Simulation summary

* PtTi<sub>2</sub>Zr (Ama2), on the lattice of Ti2VPt: r2SCAN average nearest-neighbor distance 2.517 angstrom, average distance from the Zr site to its 14 nearest neighbors 2.878 angstrom
* Li<sub>4</sub>BaSb<sub>2</sub> (R-3m), +2.25% shear strain between [0001] and [11-20]: r2SCAN average nearest-neighbor distance 2.905 angstrom, shortest bond length from Li to its first coordination sphere 2.768 angstrom, d<sub>max</sub> from Li to its first coordination shell 3.207 angstrom